Calculated properties

r2SCAN meta-GGA predicts that Al4ThC4 (P4/n) has a shear modulus of 111 GPa and a Young's modulus of 270 GPa.
r2SCAN meta-GGA gives Ta4Hf2Sr2N9 (C2/m) a shear modulus of 112 GPa and a Young's modulus of 283 GPa.
r2SCAN meta-GGA predicts that beta-B2O3 has a shear modulus of 171 GPa and a Young's modulus of 386 GPa. Experimentally, B2O3 (amorphous) has a shear modulus of 6.4 GPa (solid-like (unrelaxed) modulus of the glass) and a Young's modulus of 17 GPa.
r2SCAN meta-GGA gives Ti8Cd4N7 (R-3m) a shear modulus of 85 GPa and a Young's modulus of 214 GPa.
r2SCAN+U gives VSi2O6 (P-1) a shear modulus of 30 GPa and a Young's modulus of 74 GPa.
r2SCAN+rVV10 gives TiMoCo2Si2 (Pmn21) a shear modulus of 132 GPa and a Young's modulus of 335 GPa.
r2SCAN+rVV10 gives ordered In2Se1.5S1.5 (I41md) a shear modulus of 21 GPa and a Young's modulus of 55 GPa.
r2SCAN meta-GGA predicts that TiO2 (C2/m) has a shear modulus of 46 GPa and a Young's modulus of 119 GPa. Experimentally, TiO2 (tetragonal) has a shear modulus of 113 GPa (polycrystal, 293 K) and a Young's modulus of 287 GPa (293 K, polycrystal average from single-crystal data).
r2SCAN+rVV10 predicts that C6O11S (Pc) has a shear modulus of 4 GPa and a Young's modulus of 10 GPa.
r2SCAN meta-GGA gives spinel CoO2 a shear modulus of 57 GPa and a Young's modulus of 146 GPa.
r2SCAN meta-GGA gives Li8Sr8Mg2Ga8Al13SiN31 (P1) a shear modulus of 84 GPa and a Young's modulus of 206 GPa.
r2SCAN meta-GGA gives Re2W3Ta3C5N3 (Pmm2) a shear modulus of 283 GPa and a Young's modulus of 684 GPa.
r2SCAN meta-GGA gives CdNi4Zr (F-43m) a shear modulus of 81 GPa and a Young's modulus of 211 GPa.
r2SCAN meta-GGA gives LiNbFeSi (F-43m) a shear modulus of 114 GPa and a Young's modulus of 283 GPa.
r2SCAN meta-GGA predicts that Mo3GaSe3 (P-3) has a shear modulus of 21 GPa and a Young's modulus of 53 GPa.
DFT (PBEsol) predicts that Zr35La (P-6m2) has a shear modulus of 32 GPa and a Young's modulus of 87 GPa.
r2SCAN meta-GGA predicts that Y2S3 (R-3c) has a shear modulus of 29 GPa and a Young's modulus of 76 GPa.
r2SCAN+D4 gives AuPt2Bi2Te4 (C2/m) a shear modulus of 25 GPa and a Young's modulus of 64 GPa.
r2SCAN meta-GGA gives Ru2LaSbN (Cmcm) a shear modulus of 57 GPa and a Young's modulus of 152 GPa.
r2SCAN meta-GGA predicts that YNi3Cu2 (P6/mmm) has a shear modulus of 68 GPa and a Young's modulus of 176 GPa.
r2SCAN meta-GGA predicts that Be2CdHgTe4 (I-4) has a shear modulus of 25 GPa and a Young's modulus of 63 GPa.
r2SCAN meta-GGA predicts that GaScPr2O6 (P21/c) has a shear modulus of 86 GPa and a Young's modulus of 223 GPa.
r2SCAN meta-GGA predicts that Al3LaSiC4 (I4/m) has a shear modulus of 118 GPa and a Young's modulus of 286 GPa.
r2SCAN meta-GGA predicts that InPd4Mn (P2/m) has a shear modulus of 52 GPa and a Young's modulus of 141 GPa.
r2SCAN meta-GGA predicts that CsNaCa6Ge2As2 (P2/m) has a shear modulus of 11 GPa and a Young's modulus of 29 GPa.
r2SCAN meta-GGA gives PbCdO3·H2O (Amm2) a shear modulus of 35 GPa and a Young's modulus of 92 GPa.
r2SCAN meta-GGA gives W (Im-3m) a shear modulus of 162 GPa and a Young's modulus of 416 GPa. When it is measured, the shear modulus is 150 GPa (soft) and the Young's modulus is 400 GPa (bulk).
r2SCAN+rVV10 gives In7Bi2Se12 (R-3m) a shear modulus of 14 GPa and a Young's modulus of 36 GPa.
r2SCAN meta-GGA predicts that BeCo2W (Fm-3m) has a shear modulus of 107 GPa and a Young's modulus of 280 GPa.
r2SCAN meta-GGA gives TaCu2KS4 (Ama2) a shear modulus of 11 GPa and a Young's modulus of 28 GPa.
r2SCAN meta-GGA predicts that Mo3InO6 (P-62m) has a shear modulus of 21 GPa and a Young's modulus of 57 GPa.
r2SCAN+U predicts that La2NiHfO6 (P21/c) has a shear modulus of 73 GPa and a Young's modulus of 190 GPa.